| Compound | Case | Functional | Remark | Result |
|---|---|---|---|---|
| HfCp2Cl2 adsorbed on amorphous Si3N4 with 4.3 NH2 and 4.3 NH per nm² | molecular adsorbate, areal density 0.86 nm⁻² | rev-vdW-DF2//r2SCAN+rVV10 | not checked against measurements; one small patch, and a learned potential made the glass; the surface is metastable, as it has a lower form | adsorption energy (negative if bound) -0.85 eV |
| O₃ adsorbate on Si–CH₃-functionalized α-cristobalite SiO₂(101) (Si–CH₃: 4.9 nm⁻²) | molecular adsorbate, areal density 0.61 nm⁻² | ωB97M-V//r2SCAN+rVV10 | not checked against measurements; at best metastable, as a reacted form is lower in r2SCAN+rVV10 | adsorption energy (negative if bound) -0.20 eV |
| MoO2Cl2 adsorbed on Mo(321) precovered with 10.8 O per nm² | 1.11 nm² cell | optB88-vdW//rev-vdW-DF2 | the same calculation in rev-vdW-DF2 missed its lab check on clean surfaces; the layer rearranges into a higher form than its reference, and a lower one may exist; an adsorbed state may be short-lived | adsorption energy E_ads (negative = bound) -2.61 eV |
| MoO₂Cl₂ adsorbate on the clean (110) surface of tungsten | molecular adsorbate, areal density 0.88 nm⁻² | r2SCAN+rVV10 | this method missed its lab check; partly dissociated, with a bond stretched by over 18%; at best metastable, as a reacted form is lower in r2SCAN+rVV10 | adsorption energy (negative if bound) -5.19 eV |
| HCl adsorbed on Si(100)-(2×1), with one F on each dimer atom | coverage 0.85 per nm², intact | r2SCAN+rVV10 | not checked against measurements | adsorption energy (negative if bound) -0.24 eV |
| H2 adsorbed on bare wurtzite ZnO(10-10) | coverage 0.75 per nm², intact | HSE06-D3//r2SCAN+rVV10 | - | adsorption energy (negative if bound) -0.20 eV |
| adsorbed HCl on the aluminum-terminated (001) surface of θ-phase CuAl₂ precovered by 9.6 chlorine atoms per square nanometer | surface cell area 1.46 nm² | RPBE//rev-vdW-DF2 | the same calculation in rev-vdW-DF2 missed its lab check on clean surfaces; the surface itself rearranges; the layer has a lower arrangement that the search missed; may include a further rebuilding of the surface | adsorption energy E_ads (negative = bound) 0.07 eV |
| CO adsorbed on (100)-oriented, Co/Si-terminated CoSi after prior adsorption of 8.5 SiCl per nm² | surface cell area 1.17 nm² | rev-vdW-DF2 | this method missed its lab check on clean surfaces; the layer rearranges into a higher form than its reference, and a lower one may exist; the search may have missed a lower arrangement of the layer | adsorption energy E_ads (negative = bound) -1.33 eV; adsorption energy difference from the bare surface (positive if weaker) 0.76 eV |
| CO on the (0001) surface of ruthenium precovered with 13.8 oxygen atoms per nm² | surface cell area 1.02 nm² | r2SCAN+rVV10//rev-vdW-DF2 | the same calculation in rev-vdW-DF2 missed its lab check on clean surfaces | adsorption energy E_ads (negative = bound) -1.01 eV; adsorption energy difference from the bare surface (positive if weaker) 1.21 eV |
| HBr(ads) on surface-fluorinated α-phase Al₂O₃(0001) with 15.3 bridging F per 100 Å² | molecular adsorbate, areal density 0.73 nm⁻² | RPA+rSE@PBEsol//r2SCAN+rVV10 | not checked against measurements | adsorption energy (negative if bound) -0.13 eV |
| HfF4 adsorbed on 4H-SiC(0001), with one OH on each top Si atom | coverage 1.02 per nm², intact | HSE06-D3//r2SCAN+rVV10 | not checked against measurements; an idealized termination | adsorption energy (negative if bound) -1.76 eV |
| AlMe2(OiPr) adsorbed on bare monoclinic HfO2(-111) | molecular adsorbate, areal density 0.76 nm⁻² | ωB97M-V//r2SCAN+rVV10 | not checked against measurements; counts from the monomer, though the vapour can be largely dimers | adsorption energy (negative if bound) -3.61 eV |
| CO adsorbed on Si-terminated C49-TiSi2(021) (axes a < c < b) | - | rev-vdW-DF2 | this method missed its lab check | adsorption energy E_ads (negative = bound) -1.13 eV; reaction energy to form it from the gases CH₄, H₂O and H₂ 1.63 eV |
| Al(CH₃)₂Br adsorbate on Al₃Ti(110), Al-terminated | - | RPBE//rev-vdW-DF2 | the same calculation in rev-vdW-DF2 missed its lab check; an adsorbate has partly split; some starts fell apart, so it may be short-lived | adsorption energy E_ads (negative = bound) -0.28 eV; formation energy ΔEf with respect to solid aluminum and gaseous HBr, CH₄ and H₂ -0.04 eV |
| atomic N on OH-terminated amorphous InGaZnO₄ (6.9 OH nm⁻²) | surface concentration 0.86E14 cm-2 | ωB97M-V//r2SCAN+rVV10 | not checked against measurements; one small patch, and a learned potential made the glass; the surface is metastable, as it has a lower form; a bond of the surface opens | adsorption energy (negative if bound) -1.66 eV; adsorption energy referenced to half a gas-phase N₂ molecule 3.35 eV |
| SiMe3(NMe2) adsorbed on bare TiN(111), ending in Ti | molecular adsorbate, areal density 1.08 nm⁻² | r2SCAN+rVV10 | this method missed its lab check; the slab's magnetism is unchecked; the slab's magnetism is probably much exaggerated; at best metastable, as a reacted form is lower in r2SCAN+rVV10 | adsorption energy (negative if bound) -1.13 eV |
| AlMe2Cl on clean Ta(110) | molecular adsorbate, areal density 0.81 nm⁻² | RPA@PBEsol//r2SCAN+rVV10 | not checked against measurements; counts from the monomer, though the vapour can be largely dimers; at best metastable, as a reacted form is lower in r2SCAN+rVV10 | adsorption energy (negative if bound) -1.75 eV |
| Hdmap adsorbed on Si-terminated NiSi2(111) | Hdmap: 1-dimethylamino-2-propanol | r2SCAN+rVV10//rev-vdW-DF2 | the same calculation in rev-vdW-DF2 missed its lab check | adsorption energy E_ads (negative = bound) -1.23 eV; E_f (vs. CH₄(g), H₂O(g), NH₃(g), H₂(g)) 3.85 eV |
| HfCl4 adsorbed on bare hexagonal La2O3(0001) | coverage 0.83 per nm², intact | ωB97M-V//r2SCAN+rVV10 | not checked against measurements | adsorption energy (negative if bound) -2.97 eV |
| pyridine adsorbed on hydroxylated bixbyite Y2O3(111), with 3.1 bridging OH per nm² | molecular adsorbate, areal density 0.52 nm⁻² | r2SCAN+rVV10 | not checked against measurements | adsorption energy (negative if bound) -1.10 eV |
| GaEt3 adsorbed on bare Ge(100), with buckled dimers (p(2×2)) | molecular adsorbate, areal density 0.78 nm⁻² | rev-vdW-DF2//r2SCAN+rVV10 | the same calculation in r2SCAN+rVV10 missed its lab check; at best metastable, as a reacted form is lower in r2SCAN+rVV10 | adsorption energy (negative if bound) -1.04 eV |
| aniline adsorbed on bare MgO(100) | molecular adsorbate, areal density 0.71 nm⁻² | RPBE-D3//r2SCAN+rVV10 | - | adsorption energy (negative if bound) -1.02 eV |
| Pt(CH3)2(cod) adsorbed on Si-terminated PtSi(011) (axes b < a < c) | cod: 1,5-cyclooctadiene | rev-vdW-DF2 | this method missed its lab check | adsorption energy E_ads (negative = bound) -2.03 eV; energy of formation from Pt(s), CH₄(g) and H₂(g) 7.89 eV |
| pyridine adsorbed on GaN(0001), with OH on three in four of the top Ga atoms and H2O on the rest | coverage 0.95 per nm², intact | ωB97M-V//r2SCAN+rVV10 | not checked against measurements; the slab has an unscreened polarization field; the surface is metastable, as it has a lower form | adsorption energy (negative if bound) -0.67 eV |